Simulation summary

1. orthorhombic intermetallic Fe<sub>2</sub>PtNi (Cmmm): DFT (r2SCAN) density of states N(E) averaged over approximately E<sub>F</sub> ± 0.4 eV 0.625 states/eV per atom, spin polarization around the Fermi energy -56.82 %, max. atomic spin moment m<sub>s</sub> 3.109 Bohr magnetons
2. Ti<sub>2</sub>AlN MAX phase, O incorporated on the N sublattice (O<sub>N</sub>), 1 in 8: DFT (PBEsol) density of states N(E) averaged over approximately E<sub>F</sub> ± 0.4 eV 0.442 states/eV per atom
3. orthorhombic tungsten rhenium oxide WReO<sub>6</sub> (Pmma), F incorporated on the O sublattice (F<sub>O</sub>) (site 5 of 5), 1 in 24: DFT (r2SCAN) (remark: doubtful) density of states N(E) averaged over approximately E<sub>F</sub> ± 0.4 eV 0.148 states/eV per atom
4. tetragonal Fe<sub>2</sub>Co<sub>6</sub>PdPtNi<sub>6</sub> (I-42m): PW91 density of states N(E) averaged over approximately E<sub>F</sub> ± 0.4 eV 1.127 states/eV per atom, spin polarization around the Fermi energy -50.72 %, max. atomic spin moment m<sub>s</sub> 2.628 Bohr magnetons
5. rhombohedral TiZrCN (R3m), Sn incorporated on the Zr sublattice (Sn<sub>Zr</sub>), 1 in 7: DFT (r2SCAN) density of states N(E) averaged over approximately E<sub>F</sub> ± 0.4 eV 0.298 states/eV per atom
6. Co3NiSi8 (I4/mmm), neutral C interstitial, 24-atom cell: AM05 density of states N(E) averaged over approximately E<sub>F</sub> ± 0.4 eV 0.197 states/eV per atom
7. cubic intermetallic Rh<sub>2</sub>Bi (Fm-3m): SCAN density of states N(E) averaged over approximately E<sub>F</sub> ± 0.4 eV 0.475 states/eV per atom
8. orthorhombic calcium beryllium germanide CaBe<sub>2</sub>Ge<sub>2</sub> (Cmme), In incorporated on the Ge sublattice (In<sub>Ge</sub>) (5-fold site), 1 in 12: DFT (PBEsol) density of states N(E) averaged over approximately E<sub>F</sub> ± 0.4 eV 0.182 states/eV per atom
9. cubic PdSi (palladium monosilicide) (P2<sub>1</sub>3), Ge incorporated on the Si sublattice (Ge<sub>Si</sub>), 1 in 16: DFT (r2SCAN) density of states N(E) averaged over approximately E<sub>F</sub> ± 0.4 eV 0.348 states/eV per atom
10. NbW2 (I4/mmm): vdW-DF2 density of states N(E) averaged over approximately E<sub>F</sub> ± 0.4 eV 0.451 states/eV per atom
11. GeSi4C4Sn (P3m1), P substituting for C (site 1 of 4), 1 in 12: DFT (PBEsol) density of states N(E) averaged over approximately E<sub>F</sub> ± 0.4 eV 0.168 states/eV per atom
12. Zr<sub>2</sub>InC MAX phase (P6<sub>3</sub>/mmc), Ga incorporated on the In sublattice (Ga<sub>In</sub>), 1 in 8: DFT (PBEsol) density of states N(E) averaged over approximately E<sub>F</sub> ± 0.4 eV 0.343 states/eV per atom
13. trigonal TaSi<sub>3</sub>C<sub>4</sub> (P3m1), neutral C vacancy (V<sub>C</sub>) (site 1 of 4), 32-atom cell: DFT (r2SCAN) density of states N(E) averaged over approximately E<sub>F</sub> ± 0.4 eV 0.179 states/eV per atom
14. hexagonal TaMoS<sub>2</sub>Te<sub>2</sub> (P-6m2), neutral Mo vacancy (V<sub>Mo</sub>), 24-atom cell: PBE+D3(BJ) density of states N(E) averaged over approximately E<sub>F</sub> ± 0.4 eV 0.836 states/eV per atom
15. LiAgPdH2 (Cmcm): DFT (r2SCAN) density of states N(E) averaged over approximately E<sub>F</sub> ± 0.4 eV 0.104 states/eV per atom, Li<sub>2</sub>PdH<sub>2</sub>–Ag<sub>2</sub>PdH<sub>2</sub> mixing energy (I4/mmm endmembers as reference) -6.766 meV per atom
16. Pd (I4/mmm), neutral Pd vacancy, under +1% of biaxial strain in the (001) plane, 27-atom cell: DFT (r2SCAN) (remark: doubtful) density of states N(E) averaged over approximately E<sub>F</sub> ± 0.4 eV 1.522 states/eV per atom